Simulation summary

compound  case  method  remark  result
a-InZnO (In:Zn = 5:1)  In atom (bonded to 5 O; to 6 O without the defect; 2.45 Å from the defect) at an O vacancy (charge +2; the missing O was bonded to 4 In; nearest metals In at 2.1 Å, In at 2.2 Å, In at 2.4 Å, In at 2.8 Å and In at 3.6 Å)  HSE06 on r2SCAN geometries  such values missed their lab check, which had only other elements; a learned potential made the glass  ¹¹⁵In C_Q -228 MHz
bare RuAl (110) substrate  surface Ru atom (bonded to 6 Al and 4 Ru, and to O of the adsorbate; 0.1 Å above the adsorbate-free surface's top heavy atom) beside intact adsorbed H2O, adsorption density 1.00 nm⁻²  PBEsol ΔSCF on r2SCAN+rVV10 geometries  its lab check passed, but had no case like this; its calibration, in a metal, may not carry over  BE(Ru 3d5/2) relative to the Fermi edge with single-line experimental calibration 278.80 eV